Computed values

According to HSE06 on r²SCAN geometries, an O atom (bonded to 1 In, 1 Ga and 2 Zn; 3.20 Å from the defect) at an O vacancy (charge 0; the missing O was bonded to 2 In and 2 Zn; nearest metals Zn at 1.6 Å, In at 1.9 Å, In at 2.4 Å, Zn at 2.6 Å and Ga at 3.3 Å) in a-InGaZnO (In:Ga:Zn = 1:1:2) (remark: such values missed their lab check; a learned potential made the glass) has a quadrupole coupling C_Q of ¹⁷O of 4.08 MHz. According to DFT-r2SCAN, an O atom (bonded to 2 Ga; 3.47 Å from the defect) at interstitial H (charge -1; as a hydroxyl; nearest metals Zn at 2.3 Å, Ga at 2.5 Å, Ga at 3.1 Å, Zn at 3.4 Å and Ga at 3.4 Å) in a-Ga-Zn-O (cation ratio Ga:Zn = 2:1) (remark: such values missed their lab check; a learned potential made the glass; metals trap two of the electrons; the sign means little, as η is near 1) has a quadrupole coupling C_Q of ¹⁷O of -5.07 MHz and a field-gradient asymmetry η of 0.93. At the LAK on r²SCAN geometries level, an O atom (bonded to 1 In and 2 Ga; 3.75 Å from the defect) at an O vacancy holding two H (charge 0; as two H on metals; the missing O was bonded to 1 In and 2 Ga; nearest metals Ga at 2.1 Å, In at 2.1 Å, Ga at 2.4 Å, Ga at 3.2 Å and In at 3.7 Å) in a-InGaZnO (In:Ga:Zn = 3:2:1) (remark: such values missed their lab check; a learned potential made the glass) shows a quadrupole coupling C_Q of ¹⁷O of 5.52 MHz. According to DFT-r2SCAN, an O atom (bonded to 1 In and 3 Zn; 3.48 Å from the defect) at an O vacancy with one H 3.9 Å away (charge -1; as H on metal; the missing O was bonded to 1 In and 3 Zn; the metals nearest to the vacant site are Zn at 1.5 Å, Zn at 1.7 Å, Zn at 1.8 Å, Zn at 2.6 Å and Zn at 2.9 Å) in a-In-Zn-O (cation ratio In:Zn = 1:3) (remark: such values missed their lab check; a learned potential made the glass; metals trap two of the electrons, and in HSE06 such forms are almost never as stable as charge +1; the sign means little, as η is near 1) has a quadrupole coupling C_Q of ¹⁷O of -2.17 MHz and a field-gradient asymmetry η of 0.90. According to DFT-r2SCAN, an O atom (bonded to 4 In; 3.03 Å from the defect) at an O vacancy (charge 0; the missing O was bonded to 2 In and 1 Zn; nearest metals Zn at 1.7 Å, In at 2.1 Å, In at 2.5 Å, Zn at 2.7 Å and In at 3.0 Å) in a-In-Zn-O (cation ratio In:Zn = 5:1) (remark: such values missed their lab check; a learned potential made the glass; it may ionize in a larger cell) has a quadrupole coupling C_Q of ¹⁷O of 2.91 MHz and a field-gradient asymmetry η of 0.35. At the LAK on r²SCAN geometries level, an O atom (bonded to 2 In and 2 Ga; 2.40 Å from the defect) at an O vacancy holding one H (charge -1; as H on metal; the missing O was bonded to 1 In and 2 Ga; nearest metals Ga at 1.8 Å, Ga at 2.0 Å, In at 2.4 Å, Ga at 2.8 Å and In at 3.1 Å) in a-In-Ga-O (cation ratio In:Ga = 2:1) (remark: such values missed their lab check; a learned potential made the glass; it may ionize in a larger cell; metals trap two of the electrons, and in HSE06 such forms are almost never as stable as charge +1) shows a quadrupole coupling C_Q of ¹⁷O of 1.56 MHz. According to LAK on r²SCAN geometries, an O atom (bonded to 4 Ga at 1.93 to 2.20 Å) in am-Ga2O3 (defect-free, quenched sample 8) (remark: such values missed their lab check; a learned potential made the glass) has a quadrupole coupling C_Q of ¹⁷O of -2.05 MHz. According to DFT-r2SCAN, an O atom (bonded to 1 In, 1 Ga and 1 Zn; 4.00 Å from the defect) at interstitial H (charge -1; as H on metal; nearest metals Ga at 1.6 Å, Ga at 1.8 Å, Ga at 2.8 Å, In at 3.0 Å and Ga at 3.2 Å) in amorphous In-Ga-Zn oxide (In:Ga:Zn = 1:2:1) (remark: such values missed their lab check; a learned potential made the glass; usually not the lowest form at this charge) has a quadrupole coupling C_Q of ¹⁷O of 5.37 MHz and a field-gradient asymmetry η of 0.41. According to LAK on r²SCAN geometries, an O atom (bonded to 3 Ga; 2.44 Å from the defect) at an O vacancy holding two H (charge +2; as one H on metal and a hydroxyl; the missing O was bonded to 3 Ga; nearest metals Ga at 1.9 Å, Ga at 1.9 Å, Ga at 3.1 Å, Ga at 3.8 Å and Ga at 3.9 Å) in a-In-Ga-O (cation ratio In:Ga = 1:5) (remark: such values missed their lab check; a learned potential made the glass) has a quadrupole coupling C_Q of ¹⁷O of 5.18 MHz. At the DFT-r2SCAN level, an O atom (bonded to 1 Ga and 2 Zn; to 1 In, 1 Ga and 2 Zn without the defect; 3.29 Å from the defect) at two interstitial H from a split H2 (charge 0; as one H on metal and a hydroxyl; the metals nearest to either H are Zn at 1.6 Å, Ga at 2.5 Å, Zn at 2.5 Å, Ga at 3.2 Å and In at 3.7 Å) in amorphous InGaZnO4 of low density (4.75 g/cm³) (remark: such values missed their lab check; a learned potential made the glass) shows a quadrupole coupling C_Q of ¹⁷O of 3.59 MHz and a field-gradient asymmetry η of 0.54. According to DFT-r2SCAN, an O atom (bonded to 1 Ga and 3 Zn; 3.23 Å from the defect) at an O vacancy (charge +2; the missing O was bonded to 1 Ga and 3 Zn; nearest metals Zn at 2.3 Å, Zn at 2.8 Å, Zn at 3.3 Å, Zn at 3.3 Å and Zn at 3.6 Å) in a-Ga-Zn-O (cation ratio Ga:Zn = 1:2) (remark: such values missed their lab check; a learned potential made the glass; includes a lasting rearrangement of the glass) has a quadrupole coupling C_Q of ¹⁷O of 2.64 MHz and a field-gradient asymmetry η of 0.51. At the LAK on r²SCAN geometries level, an O atom (bonded to 1 In, 1 Ga and 2 Zn at 1.87 to 2.19 Å) in a-InGaZnO (In:Ga:Zn = 2:3:1) (defect-free, quenched sample 3) (remark: such values missed their lab check; a learned potential made the glass) shows a quadrupole coupling C_Q of ¹⁷O of 2.23 MHz.